Pt5In3 (space group Immm) by DFT (r2SCAN) => net moment 0.00 μB/atom
TaReO6 (space group R-3) by r2SCAN+rVV10 => net moment 0.00 μB/atom
BaErCuSe3 (space group Cmcm) by DFT (r2SCAN) (remark: 4f moments left out) => net moment 0.00 μB/atom
Ca4LaO5 (space group I4/m) by DFT (r2SCAN) => net moment 0.00 μB/atom
PbZn4Sn3O12 (space group P1) by r2SCAN+rVV10 => net moment 0.00 μB/atom
CaPoO3 (space group R-3) by DFT (r2SCAN) => net moment 0.00 μB/atom
CaPd6Sn (space group P63/mmc) by DFT (r2SCAN) => net moment 0.00 μB/atom
PON (space group P-4) by DFT (r2SCAN) => net moment 0.00 μB/atom